## GeO2 on Ge(111), Ge dangling bond (backed by three Ge) (charge 0; spin moment 1 μB; 1.0 Å into the Ge from the interface; nearest its centre are Ge at 0.0 Å, Ge at 2.4 Å and Ge at 2.4 Å) in a stack
PBEsol on HSE06 geometries results
remark: atoms' shifts narrowly missed their lab check; one small model of the interface
initial-state Ge 2p binding energy shift due to the defect, for a single atom 0.0 Å from the defect centre: 0.05 eV
defect-induced initial-state Ge 2p binding-energy shift averaged over 3 atoms 2.4 Å from the defect center: 0.00 eV
initial-state O 1s binding energy shift due to the defect, for a single atom 3.4 Å from the defect centre: 0.06 eV
initial-state O 1s binding energy shift due to the defect, for a single atom 3.6 Å from the defect centre: 0.01 eV
defect-induced initial-state Ge 2p binding-energy shift averaged over 2 atoms 3.9 Å from the defect center: 0.00 eV
defect-induced initial-state Ge 2p binding-energy shift averaged over 4 atoms 4.0 Å from the defect center: 0.00 eV

## HfO2/SiO2/Si0.75Ge0.25(001) (channel strained to Si), Si vacancy with added H (charge 0; spin moment 1 μB; 2.7 Å into the Si0.75Ge0.25 from the Si0.75Ge0.25/SiO2 interface at the channel's upper face; nearest its centre are H at 0.6 Å, Si at 2.0 Å and Si at 2.2 Å) in a stack
PBEsol on HSE06 geometries results
remark: atoms' shifts narrowly missed their lab check; one small model of the interface; the alloy is an ordered stand-in
initial-state Ge 2p binding energy shift due to the defect, for a single atom 4.3 Å from the defect centre: -0.13 eV
initial-state O 1s binding energy shift due to the defect, for a single atom 4.3 Å from the defect centre: -0.03 eV
initial-state Si 2p binding energy shift due to the defect, for a single atom 4.4 Å from the defect centre: -0.05 eV
initial-state Si 2p binding energy shift due to the defect, for a single atom 4.5 Å from the defect centre: -0.09 eV
initial-state O 1s binding energy shift due to the defect, for a single atom 4.5 Å from the defect centre: -0.05 eV